Simulation summary

Sr2AuAs2 (C2/m, No. 12) by r2SCAN+rVV10 → ε_2^inter(3 eV) 12, ε_2^inter(5 eV) 6.7